| crystal | symmetry | system | observed | theory | remark | electron work function [eV] |
|---|---|---|---|---|---|---|
| Hf6Sn2Ge | - | film with its surfaces parallel to the (10-10) planes, ~13 Å thick, indexed on the ordered crystal's axes, outermost Sn replaced by Zn | - | HSE06 | - | 3.72 |
| VCr2Mn | F-43m | (110) surface, 4.0 Å film | - | rMS-RPBEl | doubtful: the cells may be in different spin or electronic states, so their differences needn't come from the stated change | 4.26 |
| TiVGe | No. 129 | (001)-oriented surface, 21.0 Å thick film | - | r2SCAN | - | 3.32 |
| Mg4Au3As | No. 166 | (10-10)-oriented surface, 6.7 Å thick film | - | MS-B86bl | - | 3.85 |
| FeAs4 | C2/m | (001) surface, 9.3 Å film | - | LDA | - | 4.86 |
| SrPd5Bi2 | No. 71 | (001)-oriented surface, 5.7 Å thick film | - | r2SCAN | - | 4.25 |
| TiPdZnAl | No. 216 | (110)-oriented surface, 10.9 Å thick film | - | optB86b-vdW | - | 4.58 |
| Mg2NiO3 | No. 164 | (11-20)-oriented surface, 6.0 Å thick film | - | PBEsol | - | 3.91 |
| TaNbSi | No. 69 | (110)-oriented surface, 8.8 Å thick film | - | PBEsol | - | 4.02 |
| galena (PbS) | Fm-3m | (110) surface, 6.3 Å film | PbS (Fm-3m): work function 4.8 eV | LDA | doubtful | 4.60 |
| Pd7CuP2 | No. 139 | (100)-oriented surface, 3.9 Å thick film | - | BEEF-vdW | - | 4.91 |
| PdZn3 | I4/mmm | (100) surface, 9.2 Å film | - | optB88-vdW | - | 4.66 |
| TiPdGe | No. 186 | (11-20)-oriented surface, 8.4 Å thick film | - | PBEsol | - | 4.47 |
| CuBi | No. 51 | two-dimensional structure, 2-layer-thick film | - | r2SCAN+D3(BJ) | doubtful | 3.87 |
| Ti4N3 | No. 139 | (100)-oriented surface, 10.4 Å thick film | - | LDA | - | 3.38 |
| HfTa5Mo4 | No. 123 | (110)-oriented surface, 9.1 Å thick film | - | PBEsol | - | 4.60 |